DFT results

Calculations on a single Al adatom on Al(111) with Ag in a quarter of its top layer with transition-state theory on PBEsol with r²SCAN+rVV10's prefactor (remark: not checked against measurements; the added element's arrangement is assumed) yield a hopping rate per path in the easiest direction at 25 °C of 6.9e+09 s⁻¹, a hopping rate per path in the easiest direction at 100 °C of 2.6e+10 s⁻¹ and a hopping rate per path in the easiest direction at 250 °C of 1.1e+11 s⁻¹.